Computed values

| Formula | Symmetry | Theory | Remark | Final-state energy E_FS for H2O dissociation (adjacent fragments, RPBE) [eV] |
|---|---|---|---|---|
| Zr13Hg6N8 (0001) | P-3m1, No. 164 | RPBE | on (0001), next to Hg | 1.05 |
| Au9Ti24N16 (001) | Cm, No. 8 | RPBE | on (001), O next to Au, H to Au and Ti | 1.56 |
| Ni7Ge3 (010) | Cmmm, No. 65 | RPBE | on (010), O next to Ge and Ni, H to Ni | 0.15 |